First-principles data

PBEsol at r2SCAN's lattice gives C_P-P_In in In1 P1 (+1 charge state, C_3v configuration) (remark: further local modes may be missing) a bond length r(C–P) at the defect centre (64-site cell, one-point Brillouin-zone sampling) of 1.799 Å.